Computed values

GW (G0W0 from r2SCAN) predicts that NaSi2N3 (P31) has a theoretical bandgap energy of 6.38 eV.
LDA predicts that TmNi2OsBe2 (Cmmm) (remark: 4f levels left out) has a theoretical bandgap energy of 0.00 eV.
DD-r2SCANH with spin-orbit coupling gives O4 Y2 (P3_121, trigonal) a theoretical bandgap energy of 6.92 eV.
HSE06 gives the barium thorium nitride BaThN2 (P6_3/mmc, hexagonal) a theoretical bandgap energy of 1.25 eV.